First-principles data

Q: What does r2SCAN+rVV10 give for anticotunnite caesium selenide?
A: The bulk/shear modulus ratio is 2.53, the longitudinal acoustic velocity is 2.20 km/s, the transverse acoustic velocity is 1.12 km/s, the vm is 1.26 km/s, the Debye temperature θD is 107 K and the minimum lattice thermal conductivity κ_min is 0.20 W/m·K.

Task: estimate the r2SCAN+rVV10 result for BaHfAs2 (R-3m).
Answer: average volume per atom 26.3 A^3/atom

Q: What does r2SCAN+rVV10 give for LiZn2GaCl6 (C2/c)?
A: The mean Bader effective charge QB of Li is 0.91 e, the mean Bader effective charge QB of Zn is 1.19 e, the mean Bader effective charge QB of Ga is 0.76 e and the mean Bader effective charge QB of Cl is -0.68 e.

Q: What does DFT (r2SCAN) give for CsTi5Se8 (C2/m)?
A: The mean Bader basin volume V_Bader of Cs is 32.9 Å3, the mean Bader basin volume V_Bader of Ti is 10.4 Å3 and the mean Bader basin volume V_Bader of Se is 29.0 Å3.

Task: estimate the DFT (r2SCAN) result for LiSrSnN (I4mm).
Answer: average volume per atom 19.9 A^3/atom

Task: estimate the r2SCAN+rVV10 result for chlorobenzoic acid (C7H5O2Cl) (P2_1).
Answer: mean Bader effective charge QB of C 0.23 e, mean Bader effective charge QB of H 0.21 e, mean Bader effective charge QB of O -1.20 e and mean Bader effective charge QB of Cl -0.26 e

Q: What does DFT (r2SCAN) give for VCrRuAl (F-43m)?
A: The vanadium site moment is -1.09 μ_B, the chromium site moment is 2.63 μ_B and the ruthenium site moment is 0.33 μ_B.

Q: What does r2SCAN+U give for LaMnF7 (P2_1/c)?
A: The hull distance is 0.0 meV per atom and the crystallographic density Dx is 4.11 g/cm3.

Task: estimate the DFT (r2SCAN) result for Ni3In (Pmmn).
Answer: unscreened plasma frequency 2.95 eV, Fermi-surface rms average of vF 2.17 ×10⁵ m/s, λ × ρ0 13.7 ×10⁻¹⁶ Ω m², lowest free-carrier plasma energy 2.62 eV, largest intraband plasma frequency 3.23 eV and ρλ along the most favorable axis 12.4 ×10⁻¹⁶ Ω m²

Task: estimate the DFT (r2SCAN) result for BaCe2CuS5 (I4/mcm).
Answer: hole effective mass mh* in the (001) plane 26 m_0

Task: estimate the r2SCAN+rVV10 result for C21H17N (P-1).
Answer: calculated minimum direct band gap 2.04 eV

Task: estimate the r2SCAN+U result for BaCuPuO5 (C2/c).
Answer: electron occupation of the 5f subshell per plutonium atom 4.7, occupied Pu 5f band center relative to the valence band maximum -2.13 eV, electron occupation of the 2p subshell per oxygen atom 4.8 and occupied O 2p band center relative to the valence band maximum -2.84 eV